First-principles data

SrMnRhGe2, (100) film, thickness ≈ 8 Å, Cu substituted for the outermost Mn by r2SCAN -> density of states within about 0.2 eV of the Fermi energy 0.414 states/eV per atom, spin polarization near the Fermi level 10.57 %, maximum local spin moment 3.652 Bohr magnetons
tetragonal BaMnPF in P4/nmm, (100) surface, 5.9 Å thick by LDA -> density of states within about 0.2 eV of the Fermi energy 0.524 states/eV per atom, spin polarization near the Fermi level -15.23 %, maximum local spin moment 2.737 Bohr magnetons